Computed values

Crystal	Symmetry	Case	Functional	Remark	Result
hafnium zirconium oxide HfZrO4	Pc	F on the O site (FO), on the O site with 1 Hf + 2 Zr neighbours at a mean 2.11 Å, net spin 1 μB at charge 0 and 0 μB at charge -1	r²SCAN	one charge would lose its carrier to a band; this method missed its lab check	(0/-1) defect level above the top of the valence band 4.52 eV; (0/-1) defect level below the bottom of the conduction band -0.05 eV
a bilayer of GaSe-type GaInS2 (S-Ga-In-S from the bottom) on SnSe2 in AbC BaaB stacking	-	sites lettered from the bottom, anions in capitals, strained to a common lattice	optB86b-vdW	not checked against measurements; sensitive to the choice of valence shells	energy relative to AbC AccA stacking 0.17 meV per unit cell; distance from the top atomic plane of the lower layer to the bottom atomic plane of the upper layer 3.062 angstrom